Calculated properties

HSE06-D3(BJ)//r2SCAN+rVV10 predicts that MoO2Cl2 adsorbed on a full inhibitor layer of (dimethylamino)trimethylsilane (bound by SiMe3(NMe2) + H* → SiC3H9* + C2H7N; 2.0 per nm²), less one molecule per cell, on β-Si3N4(0001) with 6.0 OH and 6.0 NH per nm² (1.50 nm² cell) (remark: not checked against measurements; the slab has a lower form) has an adsorption energy for molecular (undissociated) adsorption, negative if favourable of -0.87 eV. rev-vdW-DF2//r2SCAN+rVV10 predicts that tetrakis(dimethylamido)hafnium adsorbed on a full inhibitor layer of pivalic acid (bound by tBuCOOH + OH* → C5H9O2* + H2O; 2.8 per nm²), less one molecule per cell, on amorphous SiO2 surface with an OH density of 4.1 nm⁻² (1.45 nm² supercell) (remark: not checked against measurements; one patch of a glass that a learned potential made; the slab has a lower form) has an adsorption energy for molecular (undissociated) adsorption, negative if favourable of -0.85 eV. optB88-vdW//r2SCAN+rVV10 gives 1,3-diisopropylimidazol-2-ylidene adsorbed on clean (110) surface of tungsten (1.13 nm² supercell) (remark: not checked against measurements) an adsorption energy for molecular (undissociated) adsorption, negative if favourable of -3.38 eV. rev-vdW-DF2//r2SCAN+rVV10 gives MoCl5 adsorbed on a full inhibitor layer of (dimethylamino)trimethylsilane (bound by SiMe3(NMe2) + H* → SiC3H9* + C2H7N; 2.5 per nm²), less one molecule per cell, on amorphous HfO2 with 6.7 OH per nm² (1.19 nm² cell) (remark: not checked against measurements; includes a rearrangement of the surface; one patch of a glass that a learned potential made) an adsorption energy for molecular (undissociated) adsorption, negative if favourable of -1.82 eV. r2SCAN+rVV10 predicts that bis(ethylbenzene)molybdenum adsorbed on a full inhibitor layer of acetylacetone (enol) (bound by Hacac → C5H7O2* + ½ H2; 3.3 per nm²) on clean (110) surface of molybdenum (1.54 nm² supercell) (remark: not checked against measurements) has an adsorption energy for molecular (undissociated) adsorption, negative if favourable of -0.74 eV. r2SCAN+rVV10 predicts that bis(ethylbenzene)molybdenum adsorbed on a full inhibitor layer of bis(dimethylamino)dimethylsilane (bound by SiMe2(NMe2)2 → SiC4H12N* + C2H6N*; 1.1 per nm²) on bare TiN(100) (1.78 nm² cell) (remark: not checked against measurements; a structure isn't fully relaxed) has an adsorption energy for molecular (undissociated) adsorption, negative if favourable of -0.83 eV. r2SCAN+rVV10 gives HfI4 adsorbed on a full inhibitor layer of butanethiol (bound by BuSH → C4H9S* + ½ H2; 5.7 per nm²) on bare Ru(0001) (1.57 nm² cell) (remark: not checked against measurements) an adsorption energy for molecular (undissociated) adsorption, negative if favourable of -0.46 eV. rev-vdW-DF2//r2SCAN+rVV10 predicts that HfI4 adsorbed on a full inhibitor layer of butanethiol (bound by BuSH → C4H9S* + ½ H2; 6.1 per nm²), less one molecule per cell, on bare Cu(111) (1.48 nm² cell) (remark: not checked against measurements) has an adsorption energy for molecular (undissociated) adsorption, negative if favourable of -0.56 eV. ωB97M-V//r2SCAN+rVV10 gives (tert-butyl)phosphine adsorbed on amorphous Al2O3 surface with an OH density of 7.2 nm⁻² (1.11 nm² supercell) (remark: not checked against measurements; one patch of a glass that a learned potential made; the slab has a lower form) an adsorption energy for molecular (undissociated) adsorption, negative if favourable of -0.95 eV.